Simulation summary

| crystal | space group | theory | refractive index at 589 nm (at 8° from a) | refractive index at 589 nm (along b) | refractive index at 589 nm (nearly perpendicular to the ab plane) |
|---|---|---|---|---|---|
| C3H8NaO6P | P21/c | r2SCAN+rVV10 shifted to the HSE06 gap | 1.56 | 1.60 | 1.61 |